Calculated properties

compound	symmetry	case	functional	remark	result
Y4NiPd3As4	Pm, #6	-	PBEsol	-	formation energy -1.20 eV per atom
TaCuZn2	-	thin film exposing the (110) face, about 8 Å thick, with Au for the outermost Cu	rMS-RPBEl	-	WF 4.34 eV
RuCoCuAl	F-43m	(110) surface, 4.1 Å film	HISS	-	calculated electronic band gap 0.00 eV
In6Al7	R-3m, #166	-	optB88-vdW	-	density of states within about 0.4 eV of the Fermi energy 0.416 states/eV per atom
Ti2TaSn	P4_2/mmc, #131	neutral Ta vacancy defect (Vac_Ta), 32-atom cell	HISS	-	density of states within about 0.4 eV of the Fermi energy 0.897 states/eV per atom
Co4Pt4Ni(110) slab	I4/mmm, #139	11.2 Å film	LDA	-	net magnetization 1.03 μ_B/atom
Hf2Zr3C5	C2/m	(100) surface, 19.0 Å film	r2SCAN+SOC	-	density of states within about 0.2 eV of the Fermi energy 0.282 states/eV per atom
Ti5MnIr6	P2/m	-	HISS	not the ground state	density of states within about 0.4 eV of the Fermi energy 0.310 states/eV per atom; spin polarization ratio near the Fermi energy -11.84 %; max. atomic spin moment ms 4.313 μB
CsHSe	R3m, #160	-	PET-OMat-S (machine-learned potential)	-	elastic stiffness c44 5.25 GPa; ν_VRH 0.344; polycrystalline longitudinal sound velocity 1.921 km s⁻¹; polycrystalline transverse sound velocity 0.937 km s⁻¹; Debye temperature (elastic) 95.03 K
Ra2ScSbO6	Fm-3m, #225	-	HSE06	-	calculated electronic band gap 5.10 eV
Sc2In2GaN5	R-3m	neutral In vacancy, 30-atom cell	r2SCAN+rVV10	doubtful: the moment doesn't fit the electron count, so bands are partly filled on this k-mesh	calculated maximum bandgap in the neighbourhood of the Fermi energy 1.939 eV; calculated energy gap between occupied and unoccupied states 0.000 eV
AgPbAsS3(001) slab	P2_1/c, #14	7.3 Å film	TASK	-	calculated smallest valence-to-conduction band gap at the same k-point 2.307 eV